Computed values

Compound  Symmetry  Case  Functional  Result
Na2Ga2O2SSe  Pm, monoclinic  -1% equibiaxial strain in (001)  MACE-MPA-0 (machine-learned potential)  volume 19.5 Å³ per atom
Ba4SeS5  Cm, monoclinic  -  r2SCAN  frequency of the highest optical mode at Γ in the computed cell 427.5 cm^-1; energy of mixing ΔE_mix (reference states: Ba2Se3 and Ba2S3, both in space group Cmc21) 3.544 meV atom⁻¹